DFT results

Within GGA-PBEsol, tetragonal Mo3RhPt2 in P4/mmm, tetragonal is found to have a C33 of 500.9 GPa, a C44 of 203.2 GPa, an unscreened plasma energy averaged over polarisation directions of 5.914 eV, a basal-plane Drude plasma energy ħω_p of 6.375 eV, a free-carrier plasma energy in the c direction of 4.863 eV and a direction-averaged ρλ of 8.949 10⁻¹⁶ Ω m².

Within GGA-PBEsol, tetragonal RbNaIn2Si2 in P4mm, tetragonal is found to have a C33 of 20.04 GPa, a C44 of 8.50 GPa, a Voigt-Reuss-Hill Poisson ratio ν_VRH of 0.300, a polycrystalline longitudinal sound velocity of 3.039 km s⁻¹, a polycrystalline shear wave velocity of 1.623 km s⁻¹ and an elastic-constant Debye temperature TD of 178.4 K.

η-Ti3N2 in R-3m was studied in GGA-PBEsol, where its C33 equals 423.6 GPa, its C44 equals 62.96 GPa, its Voigt-Reuss-Hill Poisson ratio ν_VRH equals 0.300, its polycrystalline longitudinal sound velocity equals 8.153 km s⁻¹, its polycrystalline shear wave velocity equals 4.354 km s⁻¹ and its elastic-constant Debye temperature TD equals 652.4 K.

tetragonal Rh4NiRuAl6 in I4/mmm, tetragonal was studied in GGA-PBEsol, where its C33 equals 314.4 GPa, its C44 equals 122.5 GPa, its Voigt-Reuss-Hill Poisson ratio ν_VRH equals 0.281, its polycrystalline longitudinal sound velocity equals 6.654 km s⁻¹, its polycrystalline shear wave velocity equals 3.670 km s⁻¹ and its elastic-constant Debye temperature TD equals 519.1 K.

Within GGA-PBEsol, trigonal TaNbVN3 in P3, trigonal is found to have a C33 of 660.5 GPa, a C44 of 176.4 GPa, a Voigt-Reuss-Hill Poisson ratio ν_VRH of 0.256, a polycrystalline longitudinal sound velocity of 7.440 km s⁻¹, a polycrystalline shear wave velocity of 4.258 km s⁻¹ and an elastic-constant Debye temperature TD of 643.7 K.

tetragonal Cu4Ag4Ge in I4/mmm, tetragonal was studied in GGA-PBEsol, where its C33 equals 150.2 GPa, its C44 equals 48.34 GPa, its highest Γ-point phonon frequency of the simulation cell equals 198.8 1/cm, its mixing enthalpy with respect to I4/mmm Cu8Ge and I4/mmm Ag8Ge equals 101.7 meV/atom, its Voigt-Reuss-Hill Poisson ratio ν_VRH equals 0.394 and its polycrystalline longitudinal sound velocity equals 4.153 km s⁻¹.

tetragonal Al4NPAs2 in P-42m, tetragonal was studied in GGA-PBEsol, where its C33 equals 139.6 GPa, its C44 equals 62.30 GPa, its Voigt-Reuss-Hill Poisson ratio ν_VRH equals 0.278, its empirical Vickers hardness estimate equals 7.434 GPa, its polycrystalline longitudinal sound velocity equals 6.842 km s⁻¹ and its polycrystalline shear wave velocity equals 3.792 km s⁻¹.

tetragonal Ti4RhPd in P4/mmm, tetragonal was studied in GGA-PBEsol, where its C33 equals 205.3 GPa, its C44 equals 96.67 GPa, its Voigt-Reuss-Hill Poisson ratio ν_VRH equals 0.309, its polycrystalline longitudinal sound velocity equals 5.980 km s⁻¹, its polycrystalline shear wave velocity equals 3.143 km s⁻¹ and its elastic-constant Debye temperature TD equals 422.5 K.

Within GGA-PBEsol, CaPdSn in P4/nmm is found to have a C33 of 99.03 GPa, a C44 of 13.17 GPa, a Voigt-Reuss-Hill Poisson ratio ν_VRH of 0.340, a polycrystalline longitudinal sound velocity of 3.665 km s⁻¹, a polycrystalline shear wave velocity of 1.804 km s⁻¹ and an elastic-constant Debye temperature TD of 209.7 K.

Within GGA-PBEsol, CaLiSb in I4/mmm is found to have a C33 of 77.81 GPa, a C44 of 15.27 GPa, a Voigt-Reuss-Hill Poisson ratio ν_VRH of 0.253, a polycrystalline longitudinal sound velocity of 4.214 km s⁻¹, a polycrystalline shear wave velocity of 2.424 km s⁻¹ and an elastic-constant Debye temperature TD of 272.8 K.

Within HSE06, trigonal SnSi3CGe3 in P3m1, trigonal is found to have a C33 of 229.7 GPa, a C44 of 52.09 GPa, a Voigt-Reuss-Hill Poisson ratio ν_VRH of 0.211, an empirical Vickers hardness estimate of 10.03 GPa, a polycrystalline longitudinal sound velocity of 6.336 km s⁻¹ and a polycrystalline shear wave velocity of 3.834 km s⁻¹.

tetragonal Hf2Zr2O in P4/mmm, tetragonal was studied in GGA-PBEsol, where its C33 equals 221.7 GPa, its C44 equals 88.38 GPa, its unscreened plasma energy averaged over polarisation directions equals 4.863 eV, its basal-plane Drude plasma energy ħω_p equals 4.846 eV, its free-carrier plasma energy in the c direction equals 4.899 eV and its direction-averaged ρλ equals 10.62 10⁻¹⁶ Ω m².